crystal; symmetry; case; method; remark; work function Φ [eV]
(110) Ir2HfY surface; P4/mmm; 4.5 Å thick film; DFT-r2SCAN; -; 3.67
(001) InCuMg4 surface; C2/c; 9.9 Å thick film; DFT-HSE06; -; 3.57
(10-11) Sn2Ni3Au2 surface; R-3m; 11.0 Å thick film; DFT-HSE06; -; 4.58
(10-10) Ca6Ba surface; R-3; 9.5 Å thick film; DFT-r2SCAN; -; 2.71
HfSbS4; C2/m; 2D slab, layer number N = 1; DFT (LDA); doubtful; 6.10
(010) InCu2Pt3 surface; Cmmm; 12.1 Å thick film; r2SCAN+SOC; -; 4.80
Pd2Pt5Fe5; -; film, in (100) orientation,, slab thickness of about 12 Å, indexed in the ordered cell, Fe atoms nearest the surface replaced with Ni; DFT-PBEsol; -; 5.08
(001) BiSc3Te2 surface; Immm; 12.4 Å thick film; DFT-r2SCAN; -; 3.19